At the transition-state theory on r2SCAN+rVV10 level, the reaction O-GeH3* + O3 → O-GeH2(OOOH)* (oxidant's insertion; following O-H* + Ge2H6 → O-GeH3* + GeH4; the grafted Ge is bonded to one O of the surface; GeH3 = germyl) on α-cristobalite SiO2(101) with single silanols (one OH per surface Si) at 4.9 per nm² (1.63 nm² cell) (remark: not checked against measurements; one determinant describes ozone poorly) shows a common logarithm of the barrier-crossing frequency per free site, in s⁻¹, from the gas at 1 Torr and 100 °C of 3.8, a common logarithm of the barrier-crossing frequency per free site, in s⁻¹, from the gas at 1 Torr and 200 °C of 3.4, a common logarithm of the barrier-crossing frequency per free site, in s⁻¹, from the gas at 1 Torr and 300 °C of 3.1, a common logarithm of the barrier-crossing frequency per free site, in s⁻¹, from the gas at 1 Torr and 400 °C of 2.9, a log10(k/s⁻¹) from the adsorbed state at 100 °C of 9.8 and a log10(k/s⁻¹) from the adsorbed state at 200 °C of 10.1.